{"formula": "CuAu-ordered AlGaAs2", "sg": "P-4m2, no. 115", "case": "W(Al) center, ordered alloy", "xc": "r2SCAN with HSE06 band edges", "ZPL energy for hole capture by the 0 charge state [eV]": 1.10, "reorganisation energy λ for hole capture by a centre of charge 0 [eV]": 0.07, "spectral width of the emission at T = 300 K (h⁺ capture, initial q = 0) [eV]": 0.14}
{"formula": "AsH⁻ + SiH3⁺ ion-pair channel of gas-phase AsH(SiH3) under electron impact", "xc": "PBE0-D3(BJ)//ωB97X-D3(BJ)", "remark": "not checked against measurements", "thermochemical threshold at 0 K [eV]": 9.79}
{"formula": "reaction Al(CH3CH(CH2)CH3)3I* + TiI3* → Al(CH3CH(CH2)CH3)2I* + Ti(CH3CH(CH2)CH3)I3* on Al-terminated γ-TiAl(110)", "xc": "r2SCAN+rVV10//rev-vdW-DF2", "remark": "this method puts whole depositions too far uphill; the slab's lower magnetic state isn't used", "reaction energy with each species adsorbed separately [eV]": -0.44}
{"formula": "bare C54-TiSi2(001)", "case": "reaction C2H3O2* → C2H3O* + O* at a full inhibitor layer of acetic acid (bound by AcOH → C2H3O2* + H*; 3.2 per nm²), 1.57 nm² cell", "xc": "transition-state theory on optB88-vdW//r2SCAN+rVV10", "remark": "r2SCAN+rVV10 missed its lab check on layers' densities and losses; faster ways of decomposing weren't searched; no saddle was found; the product can fall back, so it assumes a further step that takes 1 s; the products may lie far above their lowest places; the slab has a lower form", "log10 of the site-normalized net reaction rate in s⁻¹ at 150 °C, with competing channels neglected": -0.8, "log10 of the site-normalized net reaction rate in s⁻¹ at 250 °C, with competing channels neglected": -0.7, "log10 of the site-normalized net reaction rate in s⁻¹ at 350 °C, with competing channels neglected": -0.6, "log10 of the site-normalized net reaction rate in s⁻¹ at 450 °C, with competing channels neglected": -0.5}
{"formula": "a free-standing (011) film of 6 cation layers cut from polar orthorhombic (Pca21) ZrO2", "case": "polar axis c, 1×2 cell, with 1 × (O²⁻ added on the positive face and O²⁻ taken off on the negative face) per 76 Å² cell", "xc": "one-shot HSE06 on r2SCAN+rVV10 orbitals and geometries", "remark": "this method missed its lab check; the k-mesh can miss a band edge", "depth of the bulk valence band maximum below the vacuum level of the positive polar face [eV]": 7.13, "ionization energy from the bulk VBM at the negative polar surface [eV]": 6.83}
{"formula": "gas-phase reaction Mn(MeCp)(CO)3 + NH3 → Mn(NH2)(CO)3 + MeCpH", "xc": "CCSD(T)//PBE0-D3(BJ)", "remark": "not checked against measurements; a large T1 diagnostic", "ΔH(298 K) of reaction [kJ mol⁻¹]": 264.0}
{"formula": "gas-phase ligand exchange Ni(CH2CHCH2)Cp + AlCl3 → NiCpCl + Al(CH2CHCH2)Cl2", "xc": "ωB97M-V//ωB97X-D3(BJ)", "remark": "not checked against measurements", "molar reaction enthalpy Δ_rH at T = 298 K [kJ mol⁻¹]": 59.2, "molar Gibbs energy change on reaction at 100 °C and a pressure of 1 bar [kJ mol⁻¹]": 45.9, "molar Gibbs energy change on reaction at 200 °C and a pressure of 1 bar [kJ mol⁻¹]": 42.9, "molar Gibbs energy change on reaction at 300 °C and a pressure of 1 bar [kJ mol⁻¹]": 40.1, "molar Gibbs energy change on reaction at 400 °C and a pressure of 1 bar [kJ mol⁻¹]": 37.3}
{"formula": "Mo", "sg": "Im-3m", "case": "interstitial P", "xc": "r2SCAN", "remark": "not checked against measurements; may not be converged with the cell's size", "formation energy relative to the most stable P site [eV]": 3.73}
{"formula": "gas-phase dissociative ionization e⁻ + ZnMe(iPr) → ZnMe + iPr⁺ + 2 e⁻", "xc": "CCSD(T)//ωB97X-D3(BJ)", "remark": "not checked against measurements", "thermochemical threshold at 0 K [eV]": 10.26}
{"formula": "hexagonal SiC", "sg": "P6_3mc, no. 186", "case": "Pb_Si at a single Shockley stacking fault (1SSF) of type (3,1) on (0001), 4H polytype, Zhdanov notation read towards the Si face, charge state 0", "xc": "r2SCAN (VASP)", "remark": "not checked against measurements", "ΔE_seg = E(site nearest fault plane) − E(bulk hexagonal site) [eV]": 0.056, "E_seg (lowest-energy site near the SF vs. bulk h site, negative = bound) [eV]": 0.001}
{"formula": "SiCl2 adsorbed on OH-terminated amorphous Al2O3 (7.2 OH nm⁻²)", "case": "coverage 0.90 per nm², reacted: SiOHCl2 (with OH from the surface, on Al)", "xc": "RPBE-D3//r2SCAN+rVV10", "remark": "not checked against measurements; one small patch, and a learned potential made the glass; the surface is metastable, as it has a lower form; other products may be lower", "reactive adsorption energy relative to the gas-phase molecule (negative = exothermic) [eV]": -1.77}
{"formula": "tetragonal (P42/nmc) Hf0.5Zr0.5O2 with Ge on 6.25% of the cation sites", "case": "clamped to the polar phase's (001) plane at 0% biaxial strain, in its own lowest orientation, one quasi-random Hf15Zr15Ge2O64 cell", "xc": "r2SCAN+rVV10", "remark": "the tetragonal cell is distorted, and is tetragonal only on average", "average Z*_Born(Ge) [e]": 3.96, "average Z*_Born(Hf) [e]": 5.24, "average Z*_Born(Zr) [e]": 5.33, "average Z*_Born(O) [e]": -2.60}
{"formula": "gaseous Mn(EtCp)", "case": "name: (ethylcyclopentadienyl)manganese", "xc": "binary-encounter-Bethe (BEB) theory on Hartree-Fock orbitals with an ωB97M-V threshold", "remark": "not checked against measurements; Hartree-Fock's electronic state may differ from DFT's", "total electron ionization cross section at 8 eV [Å²]": 0.400, "total electron ionization cross section at 10 eV [Å²]": 1.55, "total electron ionization cross section at 12 eV [Å²]": 2.74, "total electron ionization cross section at 15 eV [Å²]": 4.55, "total electron ionization cross section at 20 eV [Å²]": 8.41, "total electron ionization cross section at 30 eV [Å²]": 14.1}
{"formula": "HBr on clean InP(110)", "case": "non-dissociative adsorption, θ = 0.68 nm⁻²", "xc": "rev-vdW-DF2//r2SCAN+rVV10", "remark": "the same calculation in r2SCAN+rVV10 missed its lab check; at best metastable, as a reacted form is lower in r2SCAN+rVV10", "E_ads (negative for stable adsorption) [eV]": -0.36}
{"formula": "gaseous ReO3(OMe)", "xc": "PBE0-D3(BJ)", "shortest Re-O distance, centre to ligand [angstrom]": 1.692, "max. Re-O bond length (central atom to ligand) [angstrom]": 1.838, "IAO partial charge of the central Re atom [e]": 2.10, "net atomic charge of the central rhenium atom by Bader partitioning [e]": 2.94}
{"formula": "zinc-blende GeSi", "sg": "F-43m", "case": "B on Ge's site, ordered model, charge -1, no free-carrier scattering", "xc": "PBEsol (partly with r2SCAN force constants) + T-matrix and Boltzmann transport", "remark": "the same calculation in r2SCAN missed its lab check on dopants that give free carriers; the real, disordered material conducts heat much less well", "defect concentration for a 10% reduction in lattice thermal conductivity at 300 K [cm⁻³]": 1.3e+19, "defect concentration for a 50% reduction in lattice thermal conductivity at 300 K [cm⁻³]": 1.9e+20}
{"formula": "gaseous WSCl", "case": "name: chlorosulfidotungsten", "xc": "B2GP-PLYP-D3(BJ)//ωB97X-D3(BJ)", "remark": "not checked against measurements; spin-contaminated", "vertical IE [eV]": 9.00, "adiabatic ionization potential [eV]": 8.15}
{"formula": "gas-phase dissociative ionization e⁻ + Rh(MeCp)2 → Rh(MeCp) + MeCp⁺ + 2 e⁻", "xc": "r2SCAN-D4//ωB97X-D3(BJ)", "remark": "not checked against measurements; a ground state's spin is unsure", "thermochemical threshold at 0 K [eV]": 11.69}
{"formula": "Cu2O(100) with 5.6 bridging OH per nm² (a model of copper's native oxide)", "case": "reaction O-H* + WF6 → O-WF5* + HF, 1.43 nm² cell, gas at 10 Pa", "xc": "transition-state theory on r2SCAN+rVV10", "remark": "not checked against measurements", "E_a,des of the gaseous product at 250 °C (Arrhenius) [eV]": 0.60, "log10 A (s⁻¹) for desorption of the gaseous product at 250 °C": 15.6, "base-10 logarithm of the product desorption rate constant in s⁻¹ at 250 °C": 9.8}
{"formula": "the second intermediate in the aqueous oxidation of the Si-H bond of Si(GeH3)(SiH3)(OH)-H (a cluster model of SiGe) by peracetic acid", "case": "3 further explicit waters, etchant at 1 mol/L, multistep oxidation; at this point: adduct", "xc": "ωB97M-V/SMD//B3LYP-D4", "Si(central)–H(leaving) Wiberg index": 0.92, "intrinsic atomic orbital (IAO) charge on the Si center [e]": 0.65, "IAO charge q(H) of the leaving atom [e]": -0.14}
{"formula": "argon–manganese neutral-atom pair in isolation", "case": "ΔE = E_pair − ΣE_atom, lowest electronic state identified", "xc": "scalar-relativistic LDA", "remark": "not checked against measurements", "interaction potential at an internuclear distance of 0.2 Å [eV]": 8596.1, "interaction potential at an internuclear distance of 0.25 Å [eV]": 5404.0, "interaction potential at an internuclear distance of 0.3 Å [eV]": 3537.9, "interaction potential at an internuclear distance of 0.35 Å [eV]": 2394.1, "interaction potential at an internuclear distance of 0.4 Å [eV]": 1663.4, "interaction potential at an internuclear distance of 0.45 Å [eV]": 1193.3}
{"formula": "IrSi", "sg": "Pnma", "case": "neutral Ir vacancy, removed Ir referred to the pure element", "xc": "PBEsol on rescaled r2SCAN geometries", "remark": "not checked against measurements", "ΔE_f [eV]": 1.81}
{"formula": "1,3-diisopropyltriazene adsorbed on α-cristobalite SiO2(101) with 4.9 single silanols per nm²", "case": "coverage 0.61 per nm², intact", "xc": "ωB97M-V//r2SCAN+rVV10", "remark": "the same calculation in r2SCAN+rVV10 missed its lab check", "E_ads (negative for stable adsorption) [eV]": -1.02}
{"formula": "amorphous HfO2 with 6.7 OH per nm²", "case": "reaction C3H7Cl2OSi* + H2O → C3H8Cl2OSi + OH* at a full inhibitor layer of trichloro(propyl)silane (bound by Si(nPr)Cl3 + H* → SiC3H7Cl2* + HCl; 2.5 per nm²), 1.19 nm² cell, gas at 10 Pa", "xc": "transition-state theory on r2SCAN+rVV10", "remark": "this method missed its lab check on layers' densities and losses; one patch of a glass that a learned potential made", "Arrhenius activation energy E_a with the adsorbed state as initial state, T = 250 °C [eV]": 0.96, "log10 of the prefactor of the reaction from the adsorbed state in s⁻¹ at 250 °C": 11.6, "log10 of the rate constant from the adsorbed state in s⁻¹ at 250 °C": 2.4, "log k_b (base 10, backward reaction, s⁻¹) at 250 °C": 10.9, "E_a,des of the gaseous product at 250 °C (Arrhenius) [eV]": 0.75, "log10 A (s⁻¹) for desorption of the gaseous product at 250 °C": 18.6}
{"formula": "hexagonal GaN", "sg": "P6_3mc, no. 186", "case": "Sn substituting for Ga at a mixed (a+c) threading dislocation, b = (1/3)⟨11-23⟩, u = [0001], gliding on (1-100), lowest-energy core of those found, linear defect density 1/(10.4 Å)", "xc": "r2SCAN", "remark": "this method missed its lab check in Si; may not be converged with the cell's size", "defect–dislocation interaction energy at defect charge q = +1, with attraction counted as positive [eV]": 0.93}
{"formula": "the gas-phase dissociative ionization e⁻ + AuCl(PF3) → AuCl⁺ + PF3 + 2 e⁻", "xc": "PBE0-D3(BJ)//ωB97X-D3(BJ)", "remark": "not checked against measurements", "thermochemical threshold at 0 K [eV]": 12.67}
{"formula": "interstitial O in non-crystalline In-Ga oxide of metal ratio In:Ga = 2:1", "case": "site with a peroxide configuration at q = 0, one O bonded to two In (2.15, 2.15 Å), the other to Ga (1.93 Å) and In (2.30 Å), E_F at the CBM, referenced to ½O2", "xc": "DD-PBE0", "remark": "a learned potential made the glass; not checked against measurements, and a related check on crystals missed; a single hole may be bound too weakly; one site in one model", "formation energy of the defect in the -1 charge state [eV]": 0.88}
{"formula": "wurtzite ZnO", "sg": "P6_3mc, no. 186", "case": "Ga(Zn) center, N_defect = 1e20 cm^-3, charge state +1, free-carrier scattering omitted", "xc": "HSE06 (partly with r2SCAN force constants) + T-matrix and Boltzmann transport", "remark": "the same calculation in r2SCAN missed its lab check on dopants that give free carriers; the defect's scattering is probably a little low; the longest shear waves are probably too slow", "mean defect scattering rate of 0.5 THz phonons [ns⁻¹]": 0.0061, "mean defect scattering rate of 1 THz phonons [ns⁻¹]": 0.086}
{"formula": "CHNH2(a) → CHNH(a) + H(a) on CoSi(100)-Co/Si", "xc": "rev-vdW-DF2", "remark": "this method missed its lab check", "barrier height from the adsorbed reactant to the transition state [eV]": 1.08}
{"formula": "gas-phase dissociation MoCl5(SMe2)⁻ → MoCl4(SMe2) + Cl⁻", "xc": "ωB97M-V//ωB97X-D3(BJ)", "remark": "not checked against measurements; far from the other functionals", "reaction energy for dissociation at 0 K [eV]": 2.08}
{"formula": "tetragonal TiBaO3", "sg": "P4mm, no. 99", "case": "tetragonal perovskite structure, in tension along [001], other stresses relaxed", "xc": "r2SCAN", "remark": "in r2SCAN the structure is unstable, or nearly so, even before it's strained; the structure may change to another form before the highest stress", "E_strain at tensile strain ε = 42.5% [meV per atom]": 172.9, "E_strain at tensile strain ε = 45% [meV per atom]": 198.1, "E_strain at tensile strain ε = 47.5% [meV per atom]": 226.1, "E_strain at tensile strain ε = 50% [meV per atom]": 256.6, "E_strain at tensile strain ε = 52.5% [meV per atom]": 289.1, "E_strain at tensile strain ε = 53.6% [meV per atom]": 303.1}
{"formula": "(Sc, Ta) co-doped rutile TiO2 with 2 Sc and 2 Ta on Ti sites in 8 formula units", "case": "lowest arrangement found, stress-free, space group Imma", "xc": "r2SCAN+rVV10", "remark": "not checked against measurements", "effective co-ordination number of scandium": 6, "maximum Sc displacement from the ideal position [angstrom]": 0.00, "mean distance between tantalum and its coordinating neighbours [angstrom]": 1.972, "min. Ta bond length [angstrom]": 1.913, "effective co-ordination number of tantalum": 5.8, "maximum Ta displacement from the ideal position [angstrom]": 0.12}